## Li2TlMnBr6 (P-1)
PET-OMat-S (machine-learned potential) results
lowest optical phonon at the zone centre (negative if imaginary): 25.56 cm⁻¹

## ZrSnS2Te2 (Pm), sheet, 1 layer
SOGGA results
remark: doubtful
work function: 5.4 eV